cubic YCu (Pm-3m, cubic), neutral copper-on-yttrium antisite defect, supercell of 32 atoms; PBE; electronic DOS in a window of about ±0.4 eV centered on the Fermi energy: 0.726 states/eV per atom
cubic nickel (Ni) (Fm-3m, cubic), substitutional platinum, 1/27 substitution; revPBE; electronic DOS in a window of about ±0.4 eV centered on the Fermi energy: 1.511 states/eV per atom; near-E_F spin polarization: -71.07 %; total spin magnetic moment of the cell: 17.9 μ_B; maximum site-projected spin moment: 0.690 μ_B
NbWSe4 (P-3m1), Bi substituting for Nb, 16.7% Bi; LDA; electronic DOS in a window of about ±0.4 eV centered on the Fermi energy: 0.348 states/eV per atom
RhCuAl4 (I422); TPSS; electronic DOS in a window of about ±0.4 eV centered on the Fermi energy: 0.413 states/eV per atom
rhombohedral copper aluminum telluride (CuAlTe2) (R-3m, rhombohedral), lead substituting for copper, 1/7 substitution; PBE+D3(BJ) (remark: doubtful); electronic DOS in a window of about ±0.4 eV centered on the Fermi energy: 0.324 states/eV per atom
tetragonal Hf4N3 (I4/mmm, tetragonal), bismuth substituting for hafnium (5-fold site), 25% Bi doping; PBE; electronic DOS in a window of about ±0.4 eV centered on the Fermi energy: 0.516 states/eV per atom
monoclinic Ti3MoSi8 (C2, monoclinic); r2SCAN; electronic DOS in a window of about ±0.4 eV centered on the Fermi energy: 0.375 states/eV per atom
hexagonal PdZn3 (P-6m2, hexagonal), neutral vacant zinc site (next to 12 Zn), supercell of 36 atoms; PBEsol; electronic DOS in a window of about ±0.4 eV centered on the Fermi energy: 0.348 states/eV per atom
MoAlB MAB phase, gallium substituting for aluminum, 25% Ga doping; SCAN; electronic DOS in a window of about ±0.4 eV centered on the Fermi energy: 0.204 states/eV per atom
LaPt2Si2 (P4/nmm), Ge substituting for Si (4-fold site), 25% Ge; PBEsol; electronic DOS in a window of about ±0.4 eV centered on the Fermi energy: 0.510 states/eV per atom
ZrTi4N5 (C2/m), Pb substituting for Ti (site 2 of 2), 1 in 12; PBEsol; electronic DOS in a window of about ±0.4 eV centered on the Fermi energy: 0.388 states/eV per atom
monoclinic Ti2WVO8 (Cm, monoclinic); PBE; electronic DOS in a window of about ±0.4 eV centered on the Fermi energy: 0.364 states/eV per atom; near-E_F spin polarization: 48.99 %; maximum site-projected spin moment: 1.978 μ_B